DFT results

compound	system	theory	remark	energy of the parent bulk crystal relative to the bulk monoclinic (P21/c) phase [meV per cation]
a free-standing (101) film of 16 cation layers cut from polar orthorhombic (Pca21) HfO2	polar axis c, bare, faces named by its polarization as cut	PBEsol on r2SCAN+rVV10 geometries	not checked against measurements	60.0
a free-standing (111) film of 4 cation layers cut from cubic P-43m ZrO2	bare, held to its symmetry	PBEsol on r2SCAN+rVV10 geometries	not checked against measurements	100.1
free-standing Hf$_{0.5}$Zr$_{0.5}$O$_{2}$ slab (parent phase: tetragonal P42/nmc, orientation: (001), cation layers: 6)	indexed on a 3.6 × 3.6 × 5.2 Å cell, Hf and Zr in alternate planes, with 2 × (O replaced by 2 F) on each face per 26 Å² cell	one-shot HSE06 on r2SCAN+rVV10 orbitals and geometries	not checked against measurements	125.5